{"formula": "tetragonal AuAg8", "sg": "I4/mmm, tetragonal", "xc": "vdW-DF", "remark": "doubtful: it includes the strain energy of another functional's geometry", "ΔEf [eV/atom]": 0.0}